{"compound": "EtCpRu(DMPD)/O3/H2 thermal ALD of Ru on Ru(10-11)", "system": "doses: 10 Pa for 2 s then 100 Pa for 10 s then 100 Pa for 10 s, with 5 s purges, dmpd: 2,4-dimethylpentadienyl", "method": "a mean-field microkinetic model on RPBE//rev-vdW-DF2 (worse than guessing on published processes)", "remark": "this model missed its lab check; the model has no sink for the precursor's carbon, so any that stays limits growth; saturation is unsure, as dense layers rebuild the surface; etching; that may be false, as this functional puts deposition too far uphill; etching may be this functional's error", "net GPC (Ru, 400 °C) [atoms/nm²]": -0.47}